{"formula": "AlGaO₃", "sg": "R-3", "xc": "GGA-PBE", "formation energy [eV per atom]": -2.38}
{"formula": "rock-salt niobium monocarbide", "experimental value": "formation enthalpy = -138.1 kJ/mol (cubic, 298 K)", "xc": "r²SCAN", "remark": "doubtful: it includes the strain energy of another functional's geometry", "formation energy [eV per atom]": -0.70}
{"formula": "Zr₂Hf₂S₅Se₃", "sg": "Cm", "case": "sheet, layer number N = 1", "xc": "PBE+D3(BJ)", "formation energy [eV per atom]": -1.45}
{"formula": "Ga₃AlPAs₂Sb", "sg": "Cm", "xc": "MACE-MPA-0 (machine-learned potential)", "formation energy [eV per atom]": -0.33}
{"formula": "Cs4Ag2SbBi", "sg": "Amm2", "xc": "r2SCAN+rVV10", "remark": "doubtful: it includes the strain energy of another functional's geometry", "formation energy [eV per atom]": -0.45}
{"formula": "Si₆CSnGe₄", "sg": "Cm", "xc": "SevenNet-0 (machine-learned potential)", "formation energy [eV per atom]": 0.18}
{"formula": "In₅Ag₄Au₂Sn", "sg": "Cm", "xc": "r²SCAN", "formation energy [eV per atom]": -0.02}
{"formula": "Ti2RuAl", "sg": "P4/mmm", "xc": "GGA-PBEsol", "formation energy [eV per atom]": -0.50}
{"formula": "InCu3O2", "sg": "R-3m", "xc": "GGA-PBEsol", "remark": "doubtful: it includes the strain energy of another functional's geometry", "formation energy [eV per atom]": -0.36}
{"formula": "NbSSe", "sg": "R3m", "case": "sheet, 1 layer", "xc": "PBE+D3(BJ)", "formation energy [eV per atom]": -0.91}
{"formula": "CuMgO₂", "sg": "Amm2", "xc": "MACE-MPA-0 (machine-learned potential)", "formation energy [eV per atom]": -1.68}
{"formula": "GaAl₃P₃As", "sg": "Cm", "xc": "SevenNet-0 (machine-learned potential)", "formation energy [eV per atom]": -0.56}
{"formula": "MoTa₃O₆", "sg": "R3", "xc": "GGA-PBEsol", "formation energy [eV per atom]": -2.10}
{"formula": "NbTaC₂", "sg": "C2/m", "xc": "r²SCAN", "formation energy [eV per atom]": -0.72}
{"formula": "wurtzite-derived zinc silicon nitride", "xc": "PBE+D3(BJ)", "remark": "doubtful: it includes the strain energy of another functional's geometry", "formation energy [eV per atom]": -0.83}
{"formula": "monoclinic indium germanate", "xc": "GGA-PBE", "remark": "doubtful: it includes the strain energy of another functional's geometry", "formation energy [eV per atom]": -1.57}
{"formula": "SnSi3C4", "sg": "P-43m", "xc": "PET-MAD-S 1.6 (machine-learned potential)", "formation energy [eV per atom]": 0.03}
{"formula": "2H-tungsten telluride", "experimental value": "WTe2 (Pmn21): formation enthalpy = -38 kJ/mol (single crystal, 298.15 K, fluorine combustion calorimetry)", "xc": "r2SCAN+rVV10", "remark": "doubtful: it includes the strain energy of another functional's geometry", "formation energy [eV per atom]": -0.08}
{"formula": "Al₄ZnPd", "sg": "I422", "xc": "WC", "remark": "doubtful: it includes the strain energy of another functional's geometry", "formation energy [eV per atom]": -0.28}
{"formula": "NbTa₂B₂", "sg": "P4/mbm", "xc": "DFT-LDA", "remark": "doubtful: it includes the strain energy of another functional's geometry", "formation energy [eV per atom]": -0.68}
{"formula": "FeCr₃Co₂O₈", "sg": "R-3m", "xc": "GGA-PBE", "remark": "not the ground state", "formation energy [eV per atom]": -1.49}
{"formula": "BeMgO₂", "sg": "Cm", "xc": "r²SCAN", "remark": "doubtful: it includes the strain energy of another functional's geometry", "formation energy [eV per atom]": -2.81}
{"formula": "SnPb₂SeTe₂", "sg": "Imm2", "xc": "GGA-PBEsol", "formation energy [eV per atom]": -0.39}
{"formula": "TiZrC", "sg": "R3m", "xc": "PW91", "remark": "doubtful: it includes the strain energy of another functional's geometry", "formation energy [eV per atom]": -0.69}